DFT results

GeS (germanium monosulfide), neutral S vacancy defect in a sheet, 32-atom simulation cell, Ge-rich chemical potentials
functional: PBEsol
defect formation energy: 1.75 eV

RhSn2 (I4/mcm), Ag substituting for Rh, 1 in 8
functional: HSE06
density of states N(E) averaged over approximately E_F ± 0.4 eV: 0.305 states/eV per atom

Ba2IrNiZn6 (R-3m), (10-10) surface, 7.6 Å film
functional: optB88-vdW
remark: doubtful: it includes the strain energy of another functional's geometry
specific surface energy: 1.22 J m⁻²

Sc3SnN2 (P63/mmc), O substituting for N, 1 in 12
functional: LDA
remark: doubtful: it includes the strain energy of another functional's geometry
substitution energy E_sub: -2.03 eV